DFT results

interstitial O in a heterostructure of monoclinic HfO2(001) between TaC(001) electrodes (3.9 Å inside the electrode from interface 2, 7.5×10¹³ per cm²) was studied in r2SCAN meta-GGA (remark: one site in one model; not checked against measurements), where its defect formation energy at the electrode Fermi level, referenced to O2 molecules equals 1.22 eV.